tetragonal ordered ZnS0.5Se0.5 (space group P-4m2) (under biaxial strain of +2.4% in the (001) plane, other dimensions fixed) was studied in GGA-PBEsol, where its min. optical phonon freq. at Γ (imag. as negative) equals 64.09 cm-1, its direction-averaged optical dielectric constant equals 6.834, its mean long-wavelength refractive index equals 2.614 and its Δn (n_e − n_o) equals -0.025. Ti3NbPt2 (space group P4/mmm) was studied in HSE, where its calculated energy band gap equals 0.00 eV. Within HSE06+D3(BJ), P2S3 (space group P21/c) (on the lattice of As2S3) is found to have a calculated minimum direct energy gap of 3.120 eV. Within TM, SrCu2O2 (space group I41/amd) (-1% uniaxial strain along [001]) is found to have an average volume per atom of 14.3 A^3/atom.